Simulation summary

## SnPtS2Se2 in #156, neutral O interstitial, 24-atom cell, μ_i = μ_i(pure element)
r2SCAN+D3(BJ)-ATM results
formation energy: -0.84 eV

## TiSSe in #156, 2D slab, layer number N = 1
PBE+D3(BJ) results
density of states within about 0.2 eV of the Fermi level: 0.260 states/eV per atom

## SnSi5C6 in #156, Al dopant on a Sn site, substituted fraction x = 1/4
PET-OMAD-S (machine-learned potential) results
substitution energy: -1.98 eV

## CoPdSi2 in #4
MACE-MPA-0 (machine-learned potential) results
shear modulus (Hill average): 55.50 GPa
Young's modulus (Hill average): 152.2 GPa
Poisson's ratio (Hill average): 0.371
longitudinal speed of sound in a polycrystal: 6.033 km/s
transverse speed of sound in a polycrystal: 2.730 km/s
elastic Debye temperature: 396.5 K